First-principles data

Cu (space group Fm3̄m), decohesion at a (111) layer of interstitial hydrogen atoms, hydrogen sheet concentration 9.04/nm², equivalent to 1 in every 2 primitive planar cells, neutral supercell, split at an interlayer distance of 2.06 Å
functional: r2SCAN
rigid separation energy (rigidly separated, far apart): 2.282 J/m²

Al (space group Fm-3m), cleavage on the (110) plane, cut between atomic planes 1.41 Å apart
functional: r2SCAN
rigid separation energy (at a rigid opening of 0.15 Å): 0.060 J/m²
rigid separation energy (at a rigid opening of 0.3 Å): 0.205 J/m²
rigid separation energy (at a rigid opening of 0.45 Å): 0.396 J/m²
rigid separation energy (at a rigid opening of 0.6 Å): 0.606 J/m²
rigid separation energy (at a rigid opening of 0.8 Å): 0.879 J/m²
rigid separation energy (at a rigid opening of 1.05 Å): 1.179 J/m²

Si (space group Fd-3m), cleavage through a sheet of Be on Si sites in the (111) plane, 1.95 Be per nm² or 1 per 4 primitive cells of the plane, neutral cell, cut between atomic planes 2.36 Å apart
functional: r2SCAN
rigid separation energy (at a rigid opening of 2.2 Å): 2.746 J/m²
rigid separation energy (rigidly separated, far apart): 2.881 J/m²